MoSeTe on GaS
functional: HSE06 with r2SCAN's spin-orbit shift
calculated lower sheet's gap: 3.30 eV
calculated upper sheet's gap: 1.59 eV

AlOCl/PtSe$_2$ bilayer
functional: HSE06 with r2SCAN's spin-orbit shift
calculated lower sheet's gap: 1.74 eV
calculated upper sheet's gap: 7.51 eV

In2Se3-oct/In2Se3-tet bilayer
functional: HSE06 with r2SCAN's spin-orbit shift
remark: unreliable, as it has next to no gap
calculated lower sheet's gap: 1.50 eV
calculated upper sheet's gap: 1.50 eV

MoSe$_2$/Bi$_2$Se$_3$ bilayer
functional: HSE06 with r2SCAN's spin-orbit shift
calculated lower sheet's gap: 0.915 eV
calculated upper sheet's gap: 1.79 eV

CdCl2 on GaGeTe
functional: HSE06 with r2SCAN's spin-orbit shift
calculated lower sheet's gap: 1.58 eV
calculated upper sheet's gap: 5.39 eV

MoTeSe/WSe$_2$ bilayer
functional: HSE06 with r2SCAN's spin-orbit shift
calculated lower sheet's gap: 1.72 eV
calculated upper sheet's gap: 1.59 eV

MgI$_2$/WS$_2$ bilayer
functional: HSE06 with r2SCAN's spin-orbit shift
calculated lower sheet's gap: 2.04 eV
calculated upper sheet's gap: 4.25 eV

PbFI/In2Se3-oct bilayer
functional: HSE06 with r2SCAN's spin-orbit shift
calculated lower sheet's gap: 1.50 eV
calculated upper sheet's gap: 2.77 eV

HfNBr/W$_{0.5}$Mo$_{0.5}$Se$_2$ bilayer
functional: HSE06 with r2SCAN's spin-orbit shift
calculated lower sheet's gap: 1.76 eV
calculated upper sheet's gap: 2.97 eV

ZrNCl/SnSe$_2$ bilayer
functional: HSE06 with r2SCAN's spin-orbit shift
calculated lower sheet's gap: 1.45 eV
calculated upper sheet's gap: 2.88 eV

InOBr/CdI$_2$ bilayer
functional: HSE06 with r2SCAN's spin-orbit shift
calculated lower sheet's gap: 3.12 eV
calculated upper sheet's gap: 3.65 eV

LaOBr/MoO$_3$ bilayer
functional: HSE06 with r2SCAN's spin-orbit shift
calculated lower sheet's gap: 3.04 eV
calculated upper sheet's gap: 5.54 eV

ZrSeS on MoSTe
functional: HSE06 with r2SCAN's spin-orbit shift
remark: unreliable, as it has next to no gap
calculated lower sheet's gap: 1.49 eV
calculated upper sheet's gap: 1.38 eV

WTe2 on ZrS2
functional: HSE06 with r2SCAN's spin-orbit shift
remark: unreliable, as it has next to no gap
calculated lower sheet's gap: 1.98 eV
calculated upper sheet's gap: 1.14 eV

phosphorene/GaSe bilayer
functional: HSE06 with r2SCAN's spin-orbit shift
calculated lower sheet's gap: 2.98 eV
calculated upper sheet's gap: 1.55 eV

W$_{0.5}$Mo$_{0.5}$Te$_2$/HfSe$_2$ bilayer
functional: HSE06 with r2SCAN's spin-orbit shift
calculated lower sheet's gap: 1.13 eV
calculated upper sheet's gap: 1.29 eV